Calculated properties

Compound	Space group	experiment	Method	Remark	ΔH_f [eV/atom]
Ba3Hf3Al2C2	#115	-	DFT-PBE	-	0.25
Al2NP	Pmc21	-	DFT-PBEsol	-	-0.86
Zn10SSe8Te	Cm	-	MS2	doubtful: it includes the strain energy of another functional's geometry	-0.64
BaHfGeCl	#160	-	DFT-PBEsol	-	-0.99
NbCrB7C	#6	-	DFT-PBE	doubtful: it includes the strain energy of another functional's geometry	-0.09
Pd2NiPtGe4	#6	-	SevenNet-0 (machine-learned potential)	-	-0.42
LaPd2Ge2	#139	-	PET-OMat-S (machine-learned potential)	-	-0.86
PbO	P42/mmc	PbO (phase not stated): formation enthalpy = -217.86 kJ/mol (298 K)	revPBE	doubtful: it includes the strain energy of another functional's geometry	-0.59